According to ωB97M-V without VV10//ωB97X-D3(BJ), gaseous GaH2(hmds) (name: (bis(trimethylsilyl)amido)dihydridogallium) has a μ of 0.21 D.

According to HSE06 on r²SCAN geometries, a Ga atom (bonded to 5 O; 4.00 Å from the defect) at an O vacancy with one H 3.2 Å away (charge -1; as H on metal; the missing O was bonded to 3 Ga; the metals nearest to the vacant site are Ga at 1.6 Å, In at 1.8 Å, Ga at 2.1 Å, Ga at 3.1 Å and Ga at 3.4 Å) in a-InGaO (In:Ga = 1:5) (remark: such values missed their lab check; a learned potential made the glass; metals trap two of the electrons, and in HSE06 such forms are almost never as stable as charge +1; the sign means little, as η is near 1) has a ⁷¹Ga C_Q of -12.8 MHz.

According to HSE06 ΔSCF on r²SCAN+rVV10 geometries, an N atom (in C12H33N4Zr; bonded to 2 C and Zr; one of 3 alike) of reacted Zr(NEtMe)4 (turned into C12H33N4Zr (with H from the slab, on O)) on β-Si3N4(0001) surface with 6.0 OH and 6.0 NH groups per nm² (0.67 nm⁻² coverage) (remark: its lab check passed, but had no case like this; the surface is metastable, as it has a lower form; other products may be lower) has a N 1s core ionization energy (relative to the vacuum level of the surface with no adsorbate, calibrated using one experimental peak) of 402.74 eV and a N 1s binding energy shift relative to the substrate peak of -0.17 eV.

According to RPBE + defect scattering theory, interstitial N next to a vacancy of Al in Al3Nb (space group I4/mmm) (vacancy on the 2b Al site, D022 structure) (remark: not checked against measurements; only the initial slope, as a whole at.% may add far less; may not be converged with the cell's size) has a direction-averaged residual resistivity per atomic percent in the dilute limit of 46.2 μΩ cm per at.%.

At the r²SCAN level, a Zn atom (bonded to 4 O; 3.96 Å from the defect) at an O vacancy holding two H (charge +2; as one H on metal and a hydroxyl; the missing O was bonded to 3 Ga; nearest metals Ga at 1.6 Å, Ga at 2.6 Å, Ga at 3.0 Å, Ga at 3.3 Å and Ga at 3.3 Å) in amorphous Ga-Zn oxide (Ga:Zn = 5:1) (remark: such values missed their lab check; a learned potential made the glass) shows a zinc-67 quadrupolar coupling C_Q of 37.4 MHz and an electric field gradient asymmetry parameter of 0.71.

According to HSE, interstitial-type C defect near the boundary of non-crystalline Al2O3 on non-crystalline InGaZn4O7 (within the a-Al2O3 film, 2.0 Å away from interface no. 2, (1 Al, 2 O)-coordinated at net charge +2, (2 Al, 1 O)-coordinated at net charge 0) (remark: one site in one model) has a total spin moment in charge state +2 of 0.00 Bohr magnetons, a closest-neighbor bond length of the C atom, to O, charge state +2 of 1.213 Å and an IAO charge of the C atom, charge state +2 of 0.33 e.

According to GGA-PBEsol, isolated W_ad on Rh(111) with a 1/4 ML N adlayer (remark: not checked against measurements; the search for paths was incomplete; a lower route may have been missed; the added element's arrangement is assumed) has an Ed (hopping, easiest direction) of 1.285 eV.

According to HSE, a near-interface V_Si in the pseudomorphic Si/Si0.75Ge0.25(001) heterostructure (7.4 Å into the Si from interface 1, at a site bonded to 4 Si, Fermi level at the VBM of Si0.75Ge0.25, against Si) (remark: one site in one model; not checked against measurements) has an E_form(q = +2) of 4.45 eV, an E_form(q = +1) of 4.32 eV, an E_form(q = 0) of 4.26 eV, an E_form(q = -1) of 4.79 eV and an E_form(q = -2) of 5.56 eV.

According to r²SCAN+rVV10, an MFM capacitor at V = 0 (film: Pca21 Hf0.5Zr0.5O2 (001), both electrodes: TiN (111) with Ti termination) (8 cation planes thick, ordered alloy, rock-salt TiN strained to fit the film, abrupt single-domain model, polarization counted from cubic fluorite, polarized from bottom to top, with one added H atom in the top electrode, one per 79 Å², neutral cell, planes counted from the interface that the polarization points away from) (remark: not checked against measurements; the film became distorted at an interface) has a DOS at the Fermi level in cation layer 7 of 0.060 per eV per cation and a DOS at the Fermi level in cation layer 8 of 0.30 per eV per cation.

At the optB88-vdW//rev-vdW-DF2 level, the reaction cyclo[C(CH3)(NCH3)N(CH3)Si]* → SiC(CH3)(NCH3)2* on Ni/Si-terminated NiSi(010) (axes b < a < c) (remark: not checked against measurements; a bond is so stretched that an adsorbate may be little more than its pieces; the surface itself rearranges; a pose that displaces a surface atom is lower) shows a reaction energy for separately adsorbed reactants and products of -0.05 eV.

At the rev-vdW-DF2 level, an ordered monolayer of the phosphonic acid C6H7O3P (R-PO(OH)2 → RPO3H* + ½ H2, R = phenyl) on adsorbate-free Cu(110) surface (1-molecule cell, 3.72 molecules/nm²) (remark: this kind of calculation missed its lab check) shows a molecular layer thickness, taken as the vertical distance from the uncoated surface's top atom to the layer's top atom, H not counted of 6.3 Å.

According to r²SCAN, an In atom (with a share of the trapped electrons; neighbours O at 2.05, 2.13, 2.18 and 2.19 Å; nearest metal Zn at 2.84 Å; 6.68 Å from the defect) at interstitial H (charge -1; as a hydroxyl; nearest metals Zn at 2.5 Å, Zn at 2.5 Å, Zn at 2.5 Å, Zn at 2.8 Å and Ga at 3.2 Å) in amorphous In-Ga-Zn oxide (In:Ga:Zn = 1:1:4) (remark: not checked against measurements; a learned potential made the glass; it may ionize in a larger cell; metals trap two of the electrons, and in HSE06 such forms are almost never as stable as charge +1; without the cell's charged background, about 0.2 eV higher per unit of positive charge; with the core hole its sign may differ) has a ΔEB(In 1s, initial state) with respect to the pristine-film In average of 0.05 eV and a defect-induced initial-state shift in the In 1s binding energy of the same atom of -0.02 eV.

According to r²SCAN+rVV10, a single Ge adatom on bare ZrN(100) (remark: this method missed its lab check on barriers; the program warned about an electronic state) has an Ed (hopping, easiest direction) of 1.703 eV.

According to B2GP-PLYP-D3(BJ)//ωB97X-D3(BJ), the gas-phase dissociative electron attachment e⁻ + PdCl2(cod) → PdCl2⁻ + cod (cod: 1,5-cyclooctadiene) (remark: not checked against measurements) has a thermochemical threshold Eth(0 K) of -1.01 eV.

According to r²SCAN, Pd at the Σ19 (116)[1-10] symmetric tilt grain boundary in bcc Mo (one segregated atom for every 0.61 nm² of boundary) (remark: not checked against measurements) has a free surface segregation energy E_seg (bulk Mo substitutional reference, most stable site on either fracture surface, exothermic negative) of -2.25 eV.

At the r²SCAN+rVV10 level, the etch step (*Ge)(*Si)GeCl2 + Cl(g) → (*Si)GeCl3 + *Ge• (Cl• breaking the Ge-Ge back bond; once the site has reacted with 1 Cl2) on Si0.5Ge0.5(100)-(2×1), with one Cl on each dimer atom (at a site where one Ge atom starts bonded to Cl at 2.18, Cl at 2.27, Si at 2.44, Ge at 2.53 Å, 1.22 nm² cell) (remark: includes the strain of a crowded layer; one random arrangement of the alloy; the saddle may be that of another motion) shows a r(Ge-Cl) at the TS, bond formed of 3.52 Å, a Ge–Ge distance at the saddle point, bond broken by the reaction of 2.56 Å and a lower bound on ν‡, the imaginary frequency at the saddle point of 35 cm⁻¹.